At the diffusion Monte Carlo on cohesion (with LDA's fixed nodes, against r²SCAN) level, SrScSiBO6 (P2_1/c) shows a DMC correction to E_coh of -0.03 eV per atom. According to diffusion Monte Carlo on cohesion (with LDA's fixed nodes, against r²SCAN), Ca2Mg7Al3P9 (P6_3) has a DMC correction to E_coh of -0.10 eV per atom. According to diffusion Monte Carlo on cohesion (with LDA's fixed nodes, against r²SCAN), B6As (Cmcm) has a DMC correction to E_coh of -0.12 eV per atom. According to diffusion Monte Carlo on cohesion (with LDA's fixed nodes, against r²SCAN), akimotoite (MgSiO3) (R-3) has a DMC correction to E_coh of -0.01 eV per atom. According to diffusion Monte Carlo on cohesion (with LDA's fixed nodes, against r²SCAN), Cs2SiAs2 (Ibam) has a DMC correction to E_coh of 0.02 eV per atom. According to diffusion Monte Carlo on cohesion (with LDA's fixed nodes, against r²SCAN), Al2(CN2)3 (R-3c) has a DMC correction to E_coh of -0.03 eV per atom. At the diffusion Monte Carlo on cohesion (with LDA's fixed nodes, against r²SCAN) level, NaCl-type CaSe shows a DMC correction to E_coh of -0.07 eV per atom. At the diffusion Monte Carlo on cohesion (with LDA's fixed nodes, against r²SCAN) level, Cs4SiBr3 (I-43m) shows a DMC correction to E_coh of 0.14 eV per atom.